* amorphous 1:4:1 indium-gallium-zinc oxide, Ga atom (with a share of the trapped electrons; neighbours O at 1.96, 2.05, 2.05 and 2.16 Å; nearest metal Ga at 2.88 Å; 1.78 Å from the defect) at an O vacancy (charge 0; the missing O was bonded to 1 In and 2 Ga; nearest metals Ga at 1.8 Å, In at 1.8 Å, Ga at 2.6 Å, Ga at 3.3 Å and Ga at 3.3 Å): HSE06 on r²SCAN geometries (remark: such values missed their lab check; a learned potential made the glass) ⁷¹Ga QCC (C_Q) -6.3 MHz, asymmetry parameter η of the electric field gradient tensor 0.83
* Ga2O3 in the amorphous state, Ga atom (bonded to 5 O; to 4 O without the defect; 2.69 Å from the defect) at interstitial H (charge +1; as a hydroxyl; nearest metals Ga at 2.4 Å, Ga at 2.5 Å, Ga at 2.7 Å, Ga at 3.0 Å and Ga at 3.5 Å): LAK on r²SCAN geometries (remark: such values missed their lab check; a learned potential made the glass; includes a lasting rearrangement of the glass; the sign means little, as η is near 1) ⁷¹Ga QCC (C_Q) -14.5 MHz